Relaxed structures from a DFT study of the aqueous equilibrium [Y(C2H4NO2)(H2O)6]²⁺ + C2H4NO2⁻ ⇌ [Y(C2H4NO2)2(H2O)4]⁺ + 2 H2O; ligand, in any protonation state: glycinate

They can include metastable forms and fragments. Learned potentials proposed many of the starting structures.

A dissolved species (4 C, 16 H, 2 N, 8 O and 1 Y atoms, charge +1, singlet), relaxed in B3LYP-D4 in a continuum of water:
31
pbc="F F F"
Y 0.361 0.411 -0.248
N -1.992 0.178 -1.083
C -2.518 -1.161 -0.785
C -1.406 -2.211 -0.803
O -0.206 -1.767 -0.722
O -1.708 -3.415 -0.862
H -1.977 0.328 -2.095
H -2.612 0.895 -0.701
H -2.933 -1.163 0.235
H -3.324 -1.472 -1.467
N 1.506 -0.86 1.578
C 0.535 -1.369 2.553
C -0.677 -0.444 2.665
O -0.839 0.397 1.71
O -1.449 -0.566 3.632
H 2.155 -0.214 2.034
H 2.079 -1.623 1.212
H 0.154 -2.343 2.206
H 0.966 -1.526 3.554
O 2.209 1.877 0.312
O 2.337 -0.582 -1.298
O 0.462 1.367 -2.484
O -0.517 2.672 0.045
H -0.124 2.097 -2.739
H 2.116 2.827 0.142
H 2.16 -1.443 -1.709
H -0.728 3.203 -0.739
H -1.288 2.751 0.63
H 2.814 -0.067 -1.968
H 3.12 1.647 0.068
H 1.326 1.576 -2.872

A dissolved species (4 C, 18 H, 2 N, 9 O and 1 Y atoms, charge +1, singlet), relaxed in B3LYP-D4 in a continuum of water:
34
pbc="F F F"
Y 0.438 -0.421 0.149
N -0.189 3.407 -0.817
C -1.227 3.462 0.237
C -1.671 2.056 0.635
O -2.304 1.917 1.703
O -1.337 1.105 -0.139
H -0.577 3.071 -1.706
H 0.21 4.336 -0.986
H -2.095 4.039 -0.114
H -0.807 3.969 1.115
N -1.544 -1.87 -0.488
C -1.147 -3.263 -0.715
C 0.055 -3.651 0.148
O 0.752 -2.688 0.624
O 0.315 -4.858 0.316
H -2.068 -1.512 -1.288
H -2.177 -1.811 0.313
H -0.827 -3.378 -1.763
H -1.963 -3.983 -0.544
O 2.538 -1.112 -0.927
O 0.198 -0.289 -2.282
O -0.873 -0.43 2.206
O 2.005 -0.544 2.044
O 1.45 1.576 0.018
H -0.553 0.246 -2.584
H -1.512 0.32 2.224
H 3.258 -0.461 -0.913
H 2.394 1.736 0.15
H 2.8 0.005 1.954
H 2.911 -1.921 -0.542
H -0.361 -0.37 3.026
H 0.608 2.704 -0.511
H 2.329 -1.443 2.213
H 0.97 0.06 -2.755

A dissolved species (4 C, 18 H, 2 N, 9 O and 1 Y atoms, charge +1, singlet), relaxed in B3LYP-D4 in a continuum of water:
34
pbc="F F F"
Y 0.133 0.295 0.508
N 1.462 0.723 -1.613
C 0.676 0.396 -2.809
C -0.816 0.629 -2.58
O -1.197 0.71 -1.363
O -1.578 0.694 -3.564
H 2.323 0.175 -1.604
H 1.749 1.704 -1.641
H 0.792 -0.676 -3.032
H 0.999 0.951 -3.703
N -1.691 -1.459 0.516
C -1.468 -2.47 -0.524
C 0.021 -2.671 -0.805
O 0.805 -1.743 -0.41
O 0.388 -3.691 -1.423
H -1.69 -1.899 1.439
H -2.615 -1.041 0.404
H -1.927 -3.443 -0.287
H -1.918 -2.12 -1.466
O 0.49 2.74 0.235
O -2.032 1.326 1.189
O 0.704 -1.309 2.365
O 0.234 1.312 2.809
O 2.504 0.474 1.158
H 0.076 3.12 -0.556
H 0.205 3.31 0.966
H -2.52 1.438 0.357
H -1.99 2.215 1.574
H 0.68 -2.249 2.131
H 0.236 -1.233 3.211
H 1.118 1.314 3.209
H -0.126 2.194 2.99
H 2.726 -0.236 1.782
H 3.249 0.523 0.54

A dissolved species (4 C, 20 H, 2 N, 10 O and 1 Y atoms, charge +1, singlet), relaxed in B3LYP-D4 in a continuum of water:
37
pbc="F F F"
Y 1.002 0.939 -0.403
N -2.239 -0.935 -1.003
C -1.64 -2.198 -1.482
C -0.124 -2.295 -1.287
O 0.53 -1.237 -1.046
O 0.38 -3.428 -1.427
H -1.686 -0.073 -1.323
H -3.192 -0.843 -1.37
H -2.127 -3.044 -0.977
H -1.833 -2.296 -2.561
N -2.539 -0.982 1.823
C -1.392 -1.635 2.45
C -0.062 -0.998 2.072
O -0.084 0.119 1.462
O 0.99 -1.605 2.389
H -2.644 -0.028 2.175
H -3.396 -1.478 2.074
H -1.353 -2.687 2.13
H -1.437 -1.644 3.556
O 1.543 3.031 -1.621
O 2.691 0.487 -2.087
O 2.673 2.22 0.873
O 2.759 -0.499 0.722
O -0.157 2.784 0.794
O -0.746 1.179 -1.738
H -0.591 3.441 0.228
H 3.207 1.596 1.39
H 2.695 -0.414 -2.449
H 0.789 3.468 -2.046
H -1.188 2.037 -1.808
H 3.115 -1.188 0.142
H 2.683 1.081 -2.854
H 1.999 3.727 -1.122
H -2.324 -0.92 0.06
H 2.34 2.879 1.501
H 2.221 -0.983 1.41
H -0.862 2.423 1.355

A dissolved species with 12 outer waters (4 C, 40 H, 2 N, 20 O and 1 Y atoms, charge +1, singlet), relaxed in B3LYP-D4 in a continuum of water:
67
pbc="F F F"
Y -0.147 0.524 -0.019
N -2.513 0.291 -0.86
C -3.154 -0.888 -0.269
C -2.145 -2 -0.002
O -0.909 -1.702 -0.174
O -2.556 -3.113 0.378
H -2.483 0.202 -1.878
H -3.065 1.127 -0.652
H -3.588 -0.614 0.704
H -3.972 -1.296 -0.884
N 0.78 -0.637 2.036
C -0.287 -0.956 2.991
C -1.419 0.06 2.902
O -1.431 0.816 1.878
O -2.289 0.088 3.802
H 1.46 -0.01 2.468
H 1.289 -1.488 1.796
H -0.722 -1.934 2.735
H 0.065 -1.02 4.032
O 1.802 1.879 0.477
O 1.752 -0.586 -0.906
O 0.039 1.152 -2.373
O -1.008 2.823 -0.026
H -0.538 1.911 -2.619
H 1.625 2.689 1.015
H 1.894 -0.887 -1.831
H -1.066 3.2 -0.933
H -1.942 2.866 0.318
H 2.38 -1.109 -0.361
H 2.563 1.39 0.884
H 0.962 1.497 -2.49
O 3.474 -2.233 0.495
H 3.852 -2.54 -0.365
H 2.689 -2.814 0.64
O 3.8 0.366 1.557
H 4.704 0.665 1.382
H 3.756 -0.55 1.2
O -0.572 -1.479 -3.165
H -0.444 -0.513 -3.042
H -0.682 -1.793 -2.249
O -1.009 -4.769 1.934
H -1.582 -4.212 1.35
H -1.227 -5.684 1.703
O -4.315 1.751 3.092
H -4.435 2.395 3.806
H -3.567 1.165 3.389
O 4.181 -3.043 -2.047
H 3.481 -2.6 -2.575
H 5.017 -2.718 -2.414
O 2.139 -1.683 -3.415
H 1.152 -1.746 -3.475
H 2.407 -1.081 -4.126
O 1.066 -3.546 0.51
H 0.405 -2.89 0.19
H 0.53 -4.114 1.104
O 2.481 2.325 -2.205
H 2.367 2.235 -1.231
H 3.249 1.773 -2.418
O -1.364 3.497 -2.693
H -2.297 3.561 -2.954
H -0.911 4.207 -3.175
O 0.745 4.06 1.704
H 0.019 3.798 1.089
H 1.048 4.925 1.391
O -3.606 2.838 0.689
H -4.065 3.687 0.608
H -3.86 2.482 1.58

A dissolved species with 12 outer waters (4 C, 42 H, 2 N, 21 O and 1 Y atoms, charge +1, singlet), relaxed in B3LYP-D4 in a continuum of water:
70
pbc="F F F"
Y -0.093 -0.677 -0.603
N 1.416 -0.789 -2.614
C 0.683 -0.831 -3.882
C -0.634 -0.072 -3.768
O -1.046 0.156 -2.576
O -1.247 0.259 -4.8
H 2.062 -1.576 -2.543
H 1.991 0.056 -2.567
H 0.423 -1.876 -4.115
H 1.256 -0.438 -4.736
N -2.077 -2.141 -1.014
C -1.683 -3.353 -1.739
C -0.319 -3.844 -1.258
O 0.409 -2.972 -0.649
O 0.03 -5.014 -1.476
H -2.47 -2.386 -0.102
H -2.811 -1.642 -1.518
H -2.413 -4.173 -1.658
H -1.576 -3.111 -2.809
O 0.567 1.633 -0.379
O -2.101 0.487 0.245
O -0.256 -1.098 1.798
O 0.734 1.391 2.309
O 2.179 -0.722 0.181
H -0.121 2.323 -0.586
H 0.73 1.693 0.599
H -2.648 0.927 -0.433
H -1.986 1.157 0.963
H 0.229 -1.915 2.058
H 0.194 -0.321 2.207
H 1.546 1.798 2.678
H -0.056 1.916 2.561
H 2.542 -1.282 0.916
H 2.801 0.037 0.132
O 0.959 -3.55 1.972
H 0.828 -3.531 0.994
H 0.502 -4.34 2.295
O -3.285 0.723 4.117
H -2.814 0.512 4.937
H -3.205 -0.089 3.554
O -3.041 1.831 -2.09
H -3.527 1.951 -2.933
H -2.318 1.199 -2.353
O -2.973 -1.328 2.31
H -1.99 -1.359 2.269
H -3.167 -0.784 1.524
O 3.31 -0.302 4.252
H 2.461 -0.298 4.72
H 3.344 0.566 3.785
O 3.307 -2.151 2.193
H 3.277 -1.536 2.965
H 2.556 -2.77 2.313
O 3.348 2.055 2.81
H 3.668 1.895 1.888
H 3.802 2.851 3.124
O -1.221 3.553 -1.024
H -1.594 3.965 -0.231
H -1.969 3.046 -1.429
O -1.855 2.242 2.373
H -2.228 3.131 2.287
H -2.391 1.786 3.074
O 4.033 1.351 0.257
H 3.72 1.841 -0.546
H 4.942 1.075 0.068
O -3.688 1.559 -4.807
H -2.807 1.107 -4.812
H -3.584 2.319 -5.399
O 2.735 2.38 -1.873
H 1.904 2.166 -1.382
H 2.705 3.337 -2.025
